Calculations on Y4RhIn3 [P4/mmm] with r2SCAN yield a colour parameter L* of 76, a CIE a* of -1, a b* value of -2 and a chroma (C*ab) of 2.
With r2SCAN, we obtain for Sc2Pt9Ag [P4/mmm] a C_abs/V of a small sphere in water (400–700 nm) of 11 μm²/μm³ and a C_abs/V of a small sphere in water (700–1350 nm) of 5.1 μm²/μm³.
Calculations on ScTiIrGa [P4mm] with r2SCAN yield a mean net atomic charge of Sc from Bader analysis of 1.52 e, a mean net atomic charge of Ti from Bader analysis of 1.39 e, a mean net atomic charge of Ir from Bader analysis of -1.87 e and a mean net atomic charge of Ga from Bader analysis of -1.05 e.
Calculations on NaHg2GaF8 [P2/m] with r2SCAN yield a 2p orbital population per F atom (occupied states) of 5.7 and a barycentre of the filled part of the F 2p band referenced to the valence band edge Ev of -2.39 eV.
Calculations on K3Pr2DyTe6 [C2/m] with r2SCAN+rVV10 yield a 5p orbital population per Te atom (occupied states) of 4.8 and a barycentre of the filled part of the Te 5p band referenced to the valence band edge Ev of -1.57 eV.
Calculations on Sr2CaRh2 [Immm] with r2SCAN yield an enthalpy of formation of -0.24 eV/atom.
With r2SCAN, we obtain for Fe5Si [P4/mmm] a Drude plasma energy ħΩ_p of 4.52 eV, a Fermi velocity vF (rms) of 4.31 ×10⁵ m/s, a λ × ρ0 of 12.1 ×10⁻¹⁶ Ω m², a lowest free-carrier plasma energy of 4.12 eV, a maximum Drude plasma frequency of 4.70 eV and a best-axis ρλ of 12.0 ×10⁻¹⁶ Ω m².
Calculations on Rb2La2NpS6 [C2/m] with r2SCAN+rVV10 shifted to the HSE06 gap yield a n(589 nm, E ⊥ ab) of 2.02, a refractive index along the a axis at 589 nm of 2.21 and a nb(589 nm) of 2.21.
With r2SCAN+U+rVV10, we obtain for VRe2O9 [Cmc21] an average Bader volume of V of 7.4 Å³, an average Bader volume of Re of 11.3 Å³ and an average Bader volume of O of 16.1 Å³.
Calculations on Li2Mg3Ir2Al [P-4m2] with r2SCAN yield a 5d orbital population per Ir atom (occupied states) of 8.7, a centroid of the occupied Ir 5d PDOS (EF = 0) of -2.38 eV, a 3p orbital population per Al atom (occupied states) of 2.6 and a centroid of the occupied Al 3p PDOS (EF = 0) of -3.28 eV.
With r2SCAN, we obtain for ScTi2Sb [Cmcm] a Vzz at the Sc nucleus of -1.63 ×10²¹ V/m², a η of the EFG at Sc of 0.01, an unsigned quadrupole coupling constant (QCC) of Sc of 8.66 MHz, a highest-frequency Sc NQR line of 1.86 MHz, a Vzz at the Sb nucleus of 3.80 ×10²¹ V/m² and a η of the EFG at Sb of 0.03.
With r2SCAN, we obtain for SrSi(PO4)2 [C2/m] a band-gap shift per unit pressure of 66.1 meV/GPa, a calculated band gap volume deformation potential of -5.48 eV, a calculated volume deformation potential of the minimum direct band gap of -6.15 eV and a bulk modulus (K) of 83.0 GPa.
Calculations on SrAuAl4Ge2 [R-3m] with r2SCAN yield a Sr 4d partial density of states at the Fermi level per eV per Sr atom of 0.11, an Au 5d partial density of states at the Fermi level per eV per Au atom of 0.029, an Al 3p partial density of states at the Fermi level per eV per Al atom of 0.13, a Ge 4s partial density of states at the Fermi level per eV per Ge atom of 0.005 and a Ge 4p partial density of states at the Fermi level per eV per Ge atom of 0.22.
Calculations on Fe5Ni4 [I4/mmm] with r2SCAN (remark: metallic, and in good metals electrons carry most of the heat) yield a carrier thermal conductivity LσT at 300 K calculated with PBEsol of 240 W/m·K, a Pugh's ductility index (B/G) of 2.65, a longitudinal sound velocity vL of 5.86 km/s, a sound velocity vT (shear mode) of 2.94 km/s, an average sound speed v_avg of 3.29 km/s, a characteristic Debye temperature Θ of 437 K and a lower limit of lattice thermal conductivity of 1.3 W/m·K.
Calculations on BiZn2ScO6 [R3] with r2SCAN yield an unsigned quadrupole coupling constant (QCC) of Sc of 4.26 MHz and a highest-frequency Sc NQR line of 0.913 MHz.
With r2SCAN+rVV10, we obtain for Y3BiSe [Pnma] a 4p orbital population per Se atom (occupied states) of 4.5 and a centroid of the occupied Se 4p PDOS (EF = 0) of -5.04 eV.